DFT results

r2SCAN+rVV10 gives AuLa4PS2 (space group P2/m, No. 10) an elastic stiffness C44 of 44.8 GPa, an elastic stiffness C55 of 38.1 GPa, an elastic stiffness C66 of 34.2 GPa, an elastic stiffness C15 of -13.5 GPa, an elastic stiffness C25 of 10.5 GPa and an elastic stiffness C35 of 0.4 GPa. r²SCAN predicts that Mg6ScY (space group P4/mmm, No. 123) has an elastic stiffness C11 of 49.5 GPa, an elastic stiffness C12 of 42.6 GPa, an elastic stiffness C13 of 39.7 GPa, an elastic stiffness C33 of 48.1 GPa, an elastic stiffness C44 of 44.8 GPa and an elastic stiffness C66 of 39.9 GPa. r²SCAN predicts that Pt3S8Ta2 (space group Pbam, No. 55) has an elastic stiffness C44 of 12.9 GPa, an elastic stiffness C55 of 19.0 GPa and an elastic stiffness C66 of 36.5 GPa. r²SCAN gives Al18Mg3Ti2 (space group Fd-3m, No. 227) an elastic stiffness C11 of 154 GPa, an elastic stiffness C12 of 53.3 GPa and an elastic stiffness C44 of 59.6 GPa. r2SCAN+U gives CrLi4O6Pa (space group C2, No. 5) an elastic stiffness C46 of -27.3 GPa. r²SCAN predicts that Pt4Sb4Ti2Zr (space group I-42m, No. 121) has an elastic stiffness C11 of 184 GPa, an elastic stiffness C12 of 106 GPa, an elastic stiffness C13 of 103 GPa, an elastic stiffness C33 of 174 GPa, an elastic stiffness C44 of 58.0 GPa and an elastic stiffness C66 of 66.8 GPa. r²SCAN gives Li2Ga2GeS6 (space group Fdd2) an elastic stiffness C44 of 12.3 GPa, an elastic stiffness C55 of 22.0 GPa and an elastic stiffness C66 of 19.4 GPa. r²SCAN gives Cl2Cu3O6Se2 (space group P-1, No. 2) an elastic stiffness C24 of 6.2 GPa, an elastic stiffness C25 of -1.5 GPa, an elastic stiffness C26 of 1.7 GPa, an elastic stiffness C34 of -1.7 GPa, an elastic stiffness C35 of -16.2 GPa and an elastic stiffness C36 of -2.2 GPa. r²SCAN gives CLa6NSn2 (space group Fm-3m, No. 225) an elastic stiffness C11 of 140 GPa, an elastic stiffness C12 of 36.0 GPa and an elastic stiffness C44 of 39.6 GPa. r2SCAN+rVV10 predicts that C30H22N4O8 (space group P-1, No. 2) has an elastic stiffness C44 of 9.1 GPa, an elastic stiffness C55 of 12.0 GPa, an elastic stiffness C66 of 6.9 GPa, an elastic stiffness C14 of -3.6 GPa, an elastic stiffness C15 of 3.0 GPa and an elastic stiffness C16 of -3.0 GPa. r²SCAN gives Cu2F5 (space group P-1, No. 2) an elastic stiffness C24 of -1.7 GPa, an elastic stiffness C25 of 1.8 GPa, an elastic stiffness C26 of -2.4 GPa, an elastic stiffness C34 of -5.6 GPa, an elastic stiffness C35 of -17.2 GPa and an elastic stiffness C36 of 5.1 GPa. r2SCAN+U predicts that F4MnTl (space group C2/c, No. 15) has an elastic stiffness C44 of 35.5 GPa, an elastic stiffness C55 of 24.0 GPa, an elastic stiffness C66 of 21.4 GPa, an elastic stiffness C15 of 8.0 GPa, an elastic stiffness C25 of 0.0 GPa and an elastic stiffness C35 of -4.0 GPa. r2SCAN+rVV10 predicts that AgSn5Te6 (space group C2/m, No. 12) has an elastic stiffness C44 of 29.7 GPa, an elastic stiffness C55 of 31.2 GPa, an elastic stiffness C66 of 21.7 GPa, an elastic stiffness C15 of -13.0 GPa, an elastic stiffness C25 of 11.6 GPa and an elastic stiffness C35 of -2.4 GPa. r²SCAN predicts that Sc6Pd5Ge (space group Immm) has an elastic stiffness C11 of 169 GPa, an elastic stiffness C12 of 96.8 GPa, an elastic stiffness C13 of 84.0 GPa, an elastic stiffness C22 of 155 GPa, an elastic stiffness C23 of 97.5 GPa and an elastic stiffness C33 of 162 GPa. r²SCAN predicts that Al9Ca2Ir3 (space group Cmcm, No. 63) has an elastic stiffness C11 of 240 GPa, an elastic stiffness C12 of 87.5 GPa, an elastic stiffness C13 of 57.8 GPa, an elastic stiffness C22 of 228 GPa, an elastic stiffness C23 of 77.5 GPa and an elastic stiffness C33 of 181 GPa. r²SCAN predicts that In5TaZr6 (space group Cmmm, No. 65) has an elastic stiffness C11 of 138 GPa, an elastic stiffness C12 of 74.4 GPa, an elastic stiffness C13 of 99.2 GPa, an elastic stiffness C22 of 156 GPa, an elastic stiffness C23 of 90.5 GPa and an elastic stiffness C33 of 123 GPa.